First-principles data

Within DFT-HSE06, the (010) facet of orthorhombic TiPtSi2 (Pmn2_1, orthorhombic) (d_slab = 5.6 Å) is found to have a computed band gap E_g of 0.00 eV.